Simulation summary

We ran r2SCAN+SOC on a neutral scandium monovacancy (3-fold site) in Sc₄SeS₂ (space group R3̄m) (28-atom cell, chemical potentials of the pure elements) and found that its E_f is 2.27 eV.